Simulation summary

Formula; Space group; Case; Method; Δz of surface O (positive away from the slab center) [Å]
triclinic Al₂Ca₂MgO₁₂Si₃ (010); P1̄; 2 O termination above MgAlO₂; r²SCAN; 0.04